Calculated properties

formula & symmetry & system & theory & result \\
\hline
wurtzite BeO & P63mc & Sc on Be's site & DFT-HSE06 & distance from the Sc atom to its nearest neighbour, O (charge +1) 1.90 Å; displacement of the Sc atom from the lattice site (charge +1) 0.12 Å; distance from the Sc atom to its nearest neighbour, O (charge 0) 1.94 Å; displacement of the Sc atom from the lattice site (charge 0) 0.21 Å; distance from the Sc atom to its nearest neighbour, O (charge -1) 2.01 Å; displacement of the Sc atom from the lattice site (charge -1) 0.35 Å \\
ferroelectric LiTaO$_3$ & - & substitutional Sc on the Li site & DFT-r2SCAN & distance from the Sc atom to its nearest neighbour, O (charge +2) 2.05 Å; displacement of the Sc atom from the lattice site (charge +2) 0.01 Å \\